We ran LDA on a neutral H interstitial in Mg3HfNi4 (space group P4/mmm) (32-atom cell, from the pure elements) (remark: doubtful: it includes the strain energy of another functional's geometry) and found that its energy of formation is -0.61 eV.
We ran r²SCAN+rVV10 on a neutral vacant cobalt site (next to 8 Co and 4 Pd) in PdCo3 (space group P4/mmm, tetragonal) (32-atom supercell, Co-rich conditions) (remark: doubtful: it includes the strain energy of another functional's geometry) and found that its energy of formation is 1.64 eV.
We ran r²SCAN on the (11-20) surface of rhombohedral KO3I (space group R3m) (12.3 Å film) and found that its surface energy σ is 0.18 J/m².
When Cu2Ag7 (space group P-31m) is calculated with PBEsol, the K0 is 126 GPa.
We ran LDA on a (0001) thin film of Au2Pt3 (~12 Å slab cut parallel to {111} of the cubic parent structure, with Cu occupying the outermost Pt sites) and found that its electronic DOS in a window of about ±0.2 eV centered on the Fermi energy is 0.364 states/eV per atom.
When Ca4H3F5 (space group P-43m, cubic) is calculated with r²SCAN+rVV10 (remark: doubtful: it includes the strain energy of another functional's geometry), the formation energy from the elements is -2.93 eV per atom.
When AlBa2(110) surface (space group C2/m, monoclinic) (8.8 Å thin film) is calculated with LDA (remark: doubtful: a label or description may not fit the structure that was computed), the vacuum work function is 2.42 eV.
When the (110) surface of Ti2NbIn (space group Fm-3m) (11.6 Å film) is calculated with r²SCAN, the surface energy σ is 1.89 J/m².
We ran PBEsol on B substituting for C (next to 1 Mo and 1 W) in La2WMoC3 (space group Cm) (16.7% B) and found that its electronic DOS in a window of about ±0.4 eV centered on the Fermi energy is 0.528 states/eV per atom.
When a niobium substitutional on gallium in β-GaSe (space group P6_3/mmc, hexagonal) (1 of 16 replaced) is calculated with HSE06+D3(BJ) (remark: doubtful: it includes the strain energy of another functional's geometry), the substitution energy E_sub is 2.30 eV.
We ran r²SCAN on VB (space group P2_1/m, monoclinic) and found that its electronic DOS in a window of about ±0.4 eV centered on the Fermi energy is 0.306 states/eV per atom.
We ran MACE-MPA-0 (machine-learned potential) on a neutral P vacancy (site 3 of 3) in Y8P4Se3 (space group C2/m) (30-atom cell, from the pure elements) and found that its energy of formation is 3.66 eV.